Calculated properties

PBEsol+D3(BJ) run on Mg7CuSi4 (space group Cm, No. 8), intermediate pair configuration (remark: doubtful: it includes the strain energy of another functional's geometry) finished: defect pairing energy (negative when pairing is favourable) = 0.882 eV